Simulation summary

optB88-vdW gives Ca2GeSnZn2 (space group P-6m2, #187) a lowest zone-center optical phonon frequency (negative if imaginary) of -78.60 1/cm.
PET-OMat-S (machine-learned potential) predicts that Rb2CaMgSb2 (space group P-4m2) has a lowest zone-center optical phonon frequency (negative if imaginary) of 58.26 1/cm.
HISS predicts that CGe3 (space group R-3m, #166) has an electronic DOS in a window of about ±0.2 eV centered on the Fermi energy of 0.046 states/eV per atom.
PBEsol+D3 gives gamma-InSe (space group R3m) (+4.5% shear strain between [1-100] and [0001]) a lowest zone-center optical phonon frequency (negative if imaginary) of 38.83 1/cm.